crystal, symmetry, system, method, result
Gd2EuO3, Imm2, +3% uniaxial strain along [100], PBE, cell volume per atom 20.1 Å^3/atom
hcp elemental lithium, "P63/mmc, hexagonal", +2.4% biaxial strain in the (11-20) plane, AM05, density of electronic states g(E) within roughly 0.2 eV on either side of the Fermi level 0.496 states/eV per atom; Fermi-surface average of vF 7.898 10⁵ m/s